DFT results

4H-SiC, W_Si center, 4H polytype, charge -1, spin 3/2, on the hexagonal site of Si, about C3v symmetry, nucleus: Si with 4 C at 1.85 to 1.90 Å, 3.11 Å from the atom with the most spin, mean of 6 alike
functional: r2SCAN on HSE06 geometries
net spin on the atom (in its Voronoi cell): 0.037 electrons